Compound, Case, Method, Remark, "Integrated IR absorption intensity per cell, summed over both in-plane polarisations [km/mol]"
α-cristobalite SiO2(101) with a single-silanol density of 4.9 nm⁻², "band of the O-H stretch of OH bonded to Si (one mode per cell) at the reacting site before the step O-SiMe3* + SiH2(NEt2)2 → O-SiH2(NEt2)* + SiMe3(NEt2) (earlier: SiMe3(NMe2) binds at O-H and loses NMe2 as HNMe2), 1.6 nm² cell", PBEsol, "not checked against measurements; rough, from few k-points", 250